DFT results

* bare Cu(111), MoO2Cl2 adsorbed on a full inhibitor layer of acetic acid (bound by AcOH → C2H3O2* + ½ H2; 6.7 per nm²), less one molecule per cell,, 1.48 nm² cell: r2SCAN+rVV10 (remark: not checked against measurements; it binds more strongly between the inhibitors) adsorption energy for molecular (undissociated) adsorption, negative if favourable -0.66 eV
* interstitial H in amorphous In-Ga-Zn oxide (In:Ga:Zn = 10:1:1), charge -1, with H bonded to In at 1.76 Å, and 2.68 Å from the nearest O: DFT (r2SCAN) (remark: a learned potential made the glass; this method's wavenumbers just missed their lab check) highest H vibrational frequency in the harmonic approximation 1643 1/cm, Bader charge of H -0.39 e
* non-crystalline In–Ga–Zn oxide with [In]:[Ga]:[Zn] = 3:1:1, O atom (bonded to 4 In; 2.85 Å from the defect) at interstitial H (charge +1; as a hydroxyl; nearest metals Zn at 2.4 Å, Zn at 2.4 Å, In at 2.6 Å, Zn at 2.8 Å and Zn at 2.9 Å): DFT (r2SCAN) (remark: not checked against measurements; a learned potential made the glass; without the cell's charged background, about 0.2 eV higher per unit of positive charge; with the core hole its sign may differ) initial-state contribution to the O 1s binding energy shift from the average over O atoms in the defect-free film 0.15 eV, initial-state contribution to the O 1s binding energy shift, referenced to the same atom with no defect present -0.01 eV
* single In atom on free-standing pristine h-BN monolayer: rev-vdW-DF2 on r2SCAN+rVV10 geometries (remark: the same calculation in r2SCAN+rVV10 missed its lab check) E_ads at the most favorable site, referenced to the isolated atom, positive for binding 0.29 eV, E_TS (through-sheet penetration, free atom = 0) 8.69 eV
* SiO₂(101)-supported Cu_2 (α-cristobalite phase, 2.4 –OSiMe3 and 2.4 –OH per nm² of surface), lowest form found, unreacted with the surface: rev-vdW-DF2 (remark: the same calculation in r2SCAN+rVV10 missed its lab check; may include a change of the surface itself; an atom lies within the surface) ΔE per atom relative to bulk metal 1.92 eV, per-atom atomization energy of the supported cluster, to free atoms and the bare surface 1.67 eV
* monoclinic HfO₂, F–N complex (Fᵢ–N(O)), charge -1, spin 1/2, on the O site with 3 Hf at a mean 2.08 Å, about C1 symmetry, nucleus: N with 3 Hf at 2.10 to 2.15 Å and 1 F at 2.15 Å, part of the defect and with the most spin: DD-PBE0 on HSE06 geometries (remark: this charge is never the stable one) ¹⁴N isotropic hyperfine coupling constant 25.4 MHz, b(¹⁴N) in A∥ = a + 2b 37.4 MHz, ¹⁴N nuclear quadrupole coupling constant 5.39 MHz, Voronoi spin population of the atom 0.791 electrons
* (20-23) twin boundary in WC-type WC: PBEsol + Landauer transport (remark: the same calculation in r2SCAN missed its lab check on pure metals' clean boundaries) area-normalized resistance 5.07 fΩ m², mean reflection coefficient for electrons 59.9 %, Landauer G/A 0.1180 ×10¹⁵ S/m²
* 4H-SiC, O–Si complex (Oᵢ–Si(C)), 4H polytype, charge 0, C1 symmetry: HSE06 at r2SCAN's lattice (remark: the structure changed as it relaxed) average O–Si bond length over 2 bonds to the defect O 1.600 Å, defect bond length d_Si-O (2nd shortest) 1.616 Å